First-principles data

Formula & Space group & System & Functional & Calculated direct band gap [eV] \\
\hline
CdZnTe2 & R3m & - & vdW-DF-C09 & 0.748 \\
HgCd$_4$Se$_5$ & No. 160 & - & TM & 0.291 \\
HgGa$_2$Se$_2$Te$_2$ & No. 5 & - & r2SCAN+rVV10 & 1.069 \\
BeHgZnS3 & Imm2 & +1.5% biaxial strain in the (100) plane & ωB97X & 6.997 \\